Computed values

orthorhombic Na3BeAlSi2O8 in P21212
functional: r2SCAN meta-GGA
density: 2.69 g/cm³
energy above competing phases: -11 meV/atom
cohesive energy: 5.67 eV/atom
measured: density = 2.4 g/cm³ (orthorhombic, single crystal, measured density)

Sr3B2S6 in C2/c
functional: HSE06 hybrid DFT
calculated least direct gap: 3.29 eV

15R-ZnS in R3m, (11-20) surface
functional: r2SCAN+rVV10
ionization potential: 6.40 eV
measured: ZnS (phase not stated): ionisation energy = 7.6 eV

orthorhombic BeAl2SiN4 in Pmn21
functional: HSE06 hybrid DFT
calculated band gap: 6.40 eV